Simulation summary

Compound & System & Functional & Bond angle O-N-O [degrees] \\
\hline
β-Ga2O3 & nearest-neighbor N_O–Zn_Ga pair, charge +3, at a 4-fold site of Ga and a 3-fold site of O, C1 but nearly Cs symmetry, atom: the defect's N, with 2 O as neighbours & DFT (r2SCAN) & 106 \\